Computed values

compound  system  method  remark  net Bader charge on the adsorbate [e]  work function change on adsorption [eV]  highest harmonic wavenumber of the adsorbate [cm-1]
O-precovered Rh(111) (9.9 O per nm²) with adsorbed NO  surface cell area 1.01 nm²  rev-vdW-DF2  the layer rearranges into a higher form than its reference, and a lower one may exist; the search may have missed a lower arrangement of the layer  -0.33  -0.02  1594
(CH3)2NNH2 adsorbed on Ru(0001) precovered with 1.3 PhEt per nm²  1.59 nm² cell, PhEt: ethylbenzene  rev-vdW-DF2  -  0.10  -0.63  3305
MoO2F2 adsorbed on Mo(110) precovered with 7.1 CH3 per nm²  1.12 nm² cell  rev-vdW-DF2  -  -2.06  0.86  581